Computed values

crystal	space group	system	method	remark	result
clean Ir(111) surface	-	band of the symmetric Mo-F stretch of F bonded to Mo (one mode per cell) at the reacting site after the step MoF6 → MoF5* + F*, cell area 1.0 nm²	rev-vdW-DF2	such values missed their lab check in r2SCAN+rVV10; the product may have lower forms	harmonic wavenumber 641 cm-1
GaN (P63mc) with Ca on 2.78% of the Ga sites (1.2×10²¹ cm⁻³)	-	periodic array of neutral dopants, at the undoped r2SCAN lattice, no spin-orbit coupling	LAK on r²SCAN geometries	not checked against measurements; its carriers are neither clearly free nor bound	band velocity relative to the undoped band's (corrected for the array's band folding, valence band, at the level that one hole per dopant would reach) 0.91; spectral weight kept by the unfolded band (valence band, at the level that one hole per dopant would reach) 78 %; share of the band on Ca (valence band, at the level that one hole per dopant would reach) 0.7 %; share of the band on the replaced atom before doping (valence band, at the level that one hole per dopant would reach) 0.7 %
Ru	P63/mmc, #194	W_Ru + C_i defect complex, 96-site supercell, pair separation 4.54 Å, 1 common host neighbor, C coordinated by 6 Ru	PBEsol on rescaled r²SCAN geometries	not checked against measurements; may not be converged with the k-mesh	binding energy (positive if they attract) 0.003 eV
gaseous Rh(CH3C(O)O)F5	-	-	PW6B95-D3(BJ)//ωB97X-D3(BJ)	the doublet is spin-contaminated, so the true gap may be twice this	energy of the doublet relative to the quartet 9.6 kJ/mol
gas-phase ligand exchange Cu(hfac)(cod) + AlH3 → CuH(cod) + AlH2(hfac)	-	cod: 1,5-cyclooctadiene, hfac: hexafluoroacetylacetonate	ωB97X-D3(BJ)	-	transition-state entropy at 298 K and 1 bar (relative to the separated reactants, singlet path, step 2 of 2) -161.9 J/(mol K); zero-point contribution to the transition-state enthalpy (relative to the separated reactants, singlet path, step 2 of 2) 9.6 kJ/mol
bare (111) slab of bixbyite-phase In2O3	-	surface O atom (bonded to 3 In, and to C of the adsorbate; 0.1 Å above the adsorbate-free surface's top heavy atom) beside intact adsorbed acetic acid, surface coverage 0.56 nm⁻²	PBEsol ΔSCF on r²SCAN+rVV10 geometries	at best metastable, as a reacted form is lower	core-level O 1s binding energy (from the vacuum level of the adsorbate-free surface, calibrated to one measured line) 535.70 eV; core-level O 1s binding-energy shift (relative to the substrate's own line) 0.60 eV
aqueous [Sb(H3SiO4)2(OH)(H2O)]	-	seesaw, singlet, ligand bound by 2 O, protonated at O ×6; ligand, in any protonation state: silicate	ωB97M-V/SMD//B3LYP-D4 with no outer waters	-	intrinsic atomic orbital charge on Sb 1.67 e; mean intrinsic atomic orbital charge per H3SiO4 ligand -0.62 e; intrinsic atomic orbital charge on the hydroxide ligand -0.49 e; intrinsic atomic orbital charge on the water ligand 0.05 e; intrinsic atomic orbital charge on the most positive H 0.429 e
bare Co(0001)	-	Cl atom (in Cl3OW; bonded to W, and to Co of the surface) of reacted WOCl4 (split into Cl3OW (on Co) and Cl (on Co)), coverage 1.19 per nm²	RPBE ΔSCF on r²SCAN+rVV10 geometries	not checked against measurements; other products may be lower	core-level Cl 2p3/2 binding-energy shift (relative to Cl bonded to W in gaseous WOCl4, after adding the adsorbate-free surface's work function) -2.25 eV
V_Ga near the interface of SiO2 on the polar faces of Al0.25Ga0.75N	-	depth 5.8 Å into Al0.25Ga0.75N from interface 1 (metal-face Al0.25Ga0.75N(0001)/SiO2 interface), bonded to 4 N	HSE06	one site in one model; the defect moves or rebonds away from this site; includes a wider rearrangement of the stack; not converged with the cell's size; an unsure charge correction; a broken-symmetry spin state; this method missed its lab check	effective correlation energy U (charge +2) -0.41 eV
α-cristobalite SiO2(101) with a single-silanol density of 4.9 nm⁻²	-	reaction O-H* + SiH3(NEt2) → O-SiH3* + HNEt2 (first ligand exchange), 1.63 nm² supercell	r²SCAN+rVV10	so low a frequency is only rough	lower bound on the transition state's imaginary frequency 91 cm-1
protolytic elimination of HI from Ta(OH)I4 + H2O to form Ta(OH)2I3 in the gas phase	-	-	transition-state theory with Eckart tunneling on ωB97M-V//ωB97X-D3(BJ)	this method missed its lab check on rates	log10 of the reaction probability per collision (100 °C, high-pressure limit) -5.4; log10 of the reaction probability per collision (200 °C, high-pressure limit) -5.3; log10 of the reaction probability per collision (300 °C, high-pressure limit) -5.2; log10 of the reaction probability per collision (400 °C, high-pressure limit) -5.1
substitutional F on the O site in amorphous In-Ga-O (In:Ga = 1:2)	-	mean of 3 sites, 3 Ga neighbours of the replaced O	HSE06	a learned potential made the glass; not checked against measurements	Fermi level, counted upwards from the conduction band minimum, at which the ion takes two electrons and parts into a neutral O vacancy and a distant ion (charge +1) 0.72 eV